Simulation summary

compound	symmetry	case	functional	remark	result
HgSn₃Pb₂S₆	Cm	-	vdW-DF-cx	doubtful: it includes the strain energy of another functional's geometry	formation energy -0.59 eV/atom
Cd2Sn2AsSb3	C2	-	GGA-PBEsol	-	bulk modulus 45 GPa
elpasolite ScLiK₂F₆	-	-	HSE	-	calculated band gap 9.40 eV
Al₃GaAs₂PSb	Pm	biaxial ε∥ = +0.5%, (001) plane	HSE	-	lattice constant a 7.083 Å; lattice constant b 4.086 Å; lattice constant c 7.043 Å; density 3.920 g/cm³; mean distance to the nearest neighbour 2.454 Å; shortest distance from As to its first shell of neighbours 2.459 Å
RuInKH₆	P312	-	optB88-vdW	-	volume 13.0 Å³/atom
BiSbSeTe₂	P2/m	-	optB88-vdW	doubtful: the gap is so narrow that the bands may be crossed or inverted	calculated band gap 0.14 eV
AlBAs2	P-4m2	-1.6% uniaxial strain along [001]	TPSSh	-	calculated smallest direct gap 1.274 eV
Co2Zn2Ge	P-3m1	-	LDA	without LO-TO splitting	highest zone-center phonon 299 cm-1